HgMg2Se3 in P-3m1 | RPBE | lowest optical phonon frequency at Γ (imaginary shown as negative) -36.23 cm^-1
MnTe in P63/mmc | GGA-PBEsol (remark: doubtful) | cell parameter along the c axis 6.240 Å | first-shell Mn bond distance (max.) 3.120 Å [lab value: a = 4.132, c = 6.712 Å (NiAs type)]
Ge4Si in C2/m, +0.8% biaxial strain in the (100) plane | Tersoff (force field) | E_strain 1.576 meV/atom | ⟨σ_∥⟩ (tension positive) 1.405 GPa
In in I-43d, cubic, (001)-plane biaxial strain: -2% | LDA (remark: doubtful: the k-mesh, or the interpolation on it, may be too coarse) | electronic density of states near the Fermi level (within about 0.2 eV) 0.516 states/eV per atom
Nb4AsP3 in P1, triclinic | PET-MAD-S 1.6 (machine-learned potential) | arithmetic mean of the Voigt and Reuss shear moduli 96.31 GPa | polycrystalline Young's modulus (Hill) 242.1 GPa | maximum zone-centre vibrational frequency of the computational cell 385.3 cm^-1 | ΔE relative to the C2 configuration -3.572 meV/atom
CdS in P63mc, on the lattice of CdSe | GGA-PBEsol | electron band mass 0.10 m₀ [lab value: unstrained CdS (wurtzite, P63mc): electron mass 0.21 m_e (300 K)]
Ni2PtFe in Pmm2, orthorhombic | SevenNet-l3i5 (machine-learned potential) | V/N 12.5 Å³/atom
AlGa4In2P7 in Imm2, orthorhombic | GGA-PBEsol | electron band mass 0.28 m₀